DFT results

| Compound | Space group | System | Method | Remark | Result |
|---|---|---|---|---|---|
| ordered Ga₀.₅Al₀.₅Se | P-6m2 | - | vdW-DF2 | - | atomic volume 27.8 Å³ per atom |
| BiIn₂S₂Sb | Cm | - | rVV10 | without LO-TO splitting | top zone-centre optical mode 247 cm^-1 |
| TiIrZnAl | F-43m | - | DFT-PBEsol | - | lowest Γ-point phonon frequency excluding acoustic modes (imaginary reported as negative) 123.1 cm^-1 |
| CuNbPt₂ | P4/mmm | - | DFT-r2SCAN | - | basal-plane ρλ 8.954 10⁻¹⁶ Ω m²; product of resistivity and electron mean free path along the c direction 5.324 10⁻¹⁶ Ω m² |
| YPd2AlGa2 | P-3m1 | - | PET-OMat-S (machine-learned potential) | - | atomic volume 18.1 Å³ per atom |
| F₆MoV | R-3 | - | DFT-HSE06 | - | unit-cell parameter a 5.314 Å; cell length c 13.79 Å; theoretical density 3.854 g/cm3; average distance from each atom to its closest neighbor 1.954 Å; shortest F–X distance (X in the first shell) 1.941 Å; longest F–neighbour distance in the first coordination sphere 2.046 Å |
| CdInAlSe3Te | P1 | +2.4% uniaxial strain along [100] | DFT-r2SCAN | - | unit-cell parameter a 6.028 Å; lattice parameter b 5.916 Å; cell length c 7.078 Å; theoretical density 4.979 g/cm3; average distance from each atom to its closest neighbor 2.509 Å; shortest Al–X distance (X in the first shell) 2.407 Å |
| ordered AlP₀.₅Sb₀.₅ | Pmc2₁ | uniaxially strained by +1.2% along [001] | DFT-r2SCAN | - | atomic volume 24.8 Å³ per atom |
| NaPRb₂ | P6₃/mmc | -1.5% (0001) biaxial strain | DFT-PBEsol | without LO-TO splitting | top zone-centre optical mode 185 cm^-1 |
| ordered CaS₀.₂₅Se₀.₇₅ | Cmmm | (001) plane strained biaxially by -3.6%, remaining dimensions unchanged | DFT-r2SCAN | - | energy relative to the unstrained structure 29.56 meV per atom; mean in-plane stress (negative in compression) -5.646 GPa |
| Ge2SSe3 | P-1 | on the lattice of Hf2SSe3 | rVV10 | - | electronic density of states near the Fermi level (within about 0.4 eV) 0.612 states/eV per atom |
| ordered AlP₀.₂₅As₀.₂₅Sb₀.₅ | P-4m2 | - | r2SCAN-L | - | atomic volume 25.2 Å³ per atom |
| ordered Zn₀.₅Hg₀.₅S | I-42d | - | DFT-r2SCAN | - | hole effective mass (harmonic mean over directions) 0.286 mₑ; maximum zone-centre vibrational frequency of the computational cell 316.0 cm^-1 |
| Al₄IrPd | C2/m | - | DFT-r2SCAN | - | electronic density of states near the Fermi level (within about 0.2 eV) 0.208 states/eV per atom; Drude ħω_p (rms average over x, y and z) 4.300 eV; ρ0λ averaged over transport directions 20.34 10⁻¹⁶ Ω m² |
| Cu₂Ni | I4/mmm | in the PdCu₂ lattice | DFT-r2SCAN | - | average distance from each atom to its closest neighbor 2.528 Å; ⟨dNN⟩ (Ni site, 14-fold coordination) 2.705 Å |
| AlSi₂SrZn₂ | P-3m1 | - | DFT-PBEsol | - | lowest Γ-point phonon frequency excluding acoustic modes (imaginary reported as negative) 94.57 cm^-1 |
| CaRu2BGe2 | P4/mmm | - | PET-OMAD-S (machine-learned potential) | - | lowest Γ-point phonon frequency excluding acoustic modes (imaginary reported as negative) 113.2 cm^-1 |
| CrB-type YGe | Cmcm | - | DFT-PBEsol | without LO-TO splitting | top zone-centre optical mode 212 cm^-1 |
| NaAlPo2 | I4/mcm | - | PET-MAD-S 1.6 (machine-learned potential) | - | formation energy per atom -0.60 eV/atom |
| Ba₃LaO₉Y₃ | R3 | - | DFT-PBEsol | - | calculated smallest direct gap 3.563 eV |
| Li2Sc2STe3 | C2 | - | DFT-PBEsol | - | K0 28 GPa |
| ordered Cd₀.₂Hg₀.₄Zn₀.₄S | Imm2 | - | DFT-HSE06 | - | calculated bandgap 1.47 eV |
| cupric oxide (CuO) | F-43m | uniaxially strained by +2.4% along [110] | MS2 | - | electronic density of states near the Fermi level (within about 0.2 eV) 1.146 states/eV per atom; Fermi-surface average of vF 2.830 10⁵ m/s |
| Br₂Cl₄Cs₂InNa | I4/mmm | - | r2SCAN+D3(BJ) | - | formation energy per atom -1.96 eV/atom |